Calculated properties

CsPbBr3 (I4/mcm), +0.8% biaxial strain in the (110) plane
functional: PBEsol
mean electronic relative permittivity: 4.595
long-wavelength refractive index (mean over directions): 2.144

TaNbCo3Ag (R3m)
functional: HSE06
density of states within about 0.2 eV of the Fermi level: 0.341 states/eV per atom

Ta8In (I4/mmm)
functional: PBEsol
lowest optical phonon at the zone centre (negative if imaginary): 68.68 cm⁻¹

LiTaO2 (P63/mmc)
functional: PBEsol
elastic constant C13: 47.89 GPa
elastic constant C33: 257.5 GPa
elastic constant C44: 64.92 GPa
Poisson's ratio (Hill average): 0.227
longitudinal speed of sound in a polycrystal: 5.799 km/s
transverse speed of sound in a polycrystal: 3.446 km/s

dimercury difluoride (I4/mmm), at 4 GPa
functional: HSE06+D3
calculated smallest direct gap: 3.561 eV

Cu3VS2Te2 (Cmm2)
functional: PBEsol
bulk modulus: 43 GPa

Zr2Nb2CN (P2/m)
functional: r2SCAN+D3(BJ)
volume: 15.0 Å³/atom

La2PdSi3 (C2)
functional: r2SCAN
volume: 21.9 Å³/atom